First-principles data

Sr2V0.25Rh0.75O4 (I4/mmm), random alloy / r2SCAN+U / ΔH_mix -27.8 meV per atom / solid-solution interaction parameter W -1.038 eV per shared site / density ρ 5.77 g/cm³ / unit-cell volume increase over the Vegard value -0.4 %
Zr₂.₂₅Rh₀.₇₅N₄ (Pnma, orthorhombic), substitutionally disordered alloy / r²SCAN / average magnitude of the local Rh spin moment (atomic spheres) 0.12 μ_B
alpha-arsenic(III) selenide, Br-for-Se substitution, 4e site (0.13, 0.62, 0.6) / HSE06 / trap level Et − Ev (+/0) 1.13 eV / trap depth Ec − Et (+/0) 0.94 eV / trap level Et − Ev (0/−) 1.68 eV / trap depth Ec − Et (0/−) 0.39 eV
As4 Cd2 Ge1 Si1 (I-4, tetragonal), Ge vacancy defect / r2SCAN+rVV10 with HSE06 band edges (remark: further charges may be stable) / trap level Et − Ev (2+/0) 0.13 eV / trap depth Ec − Et (2+/0) 0.88 eV / trap level Et − Ev (0/3−) 0.92 eV / trap depth Ec − Et (0/3−) 0.09 eV
tetratin triphosphide(10-11) surface (R-3m, rhombohedral), top layer Sn, then P and P / r²SCAN / WF 4.56 eV
Ag2 Be1 Si1 Te4 (I-4, tetragonal) / r2SCAN+rVV10 / convex hull distance ΔE_hull 4 meV per atom / cohesive energy 3.31 eV/atom / density ρ 5.74 g/cm³ / spin-orbit-corrected formation energy per atom -0.165 eV/atom
Y3BiO7 (P-1), F on O's site, site 2i at 0.45 0.36 0.66, in equilibrium with the phases into which the crystal would decompose / r2SCAN with HSE06 band edges / formation energy with the Fermi level at midgap -0.16 eV
In3GaO6 (Ia-3), (332) surface, ending in O (out of In2O2) over half a plane of In2O2, In4O6 (out of In4O8) and O, from the bulk band edges / HSE06 / EA 4.66 eV